At the MS2 level, SnSiGe2O8 in P2 (remark: doubtful: it includes the strain energy of another functional's geometry) shows an energy of mixing from SnGe3O8 and SnSi3O8 in the P2 structure of -8.825 meV/atom.